Calculated properties

1. Hf4Si3AsTe4 (space group Pmm2): r²SCAN shear modulus 31 GPa, modulus of elasticity in tension 73 GPa
2. AgMgBe2AlTe5 (space group C2): r2SCAN+rVV10 enthalpy of formation -0.51 eV/atom
3. LiY4N4 (space group I4/mmm): r²SCAN (remark: the magnetic order is undecided) net magnetic moment μ 0.11 μ_B/atom
4. CdZnAsP (space group P2_12_12_1), (210) facet: r²SCAN γ_surf 0.65 J/m^2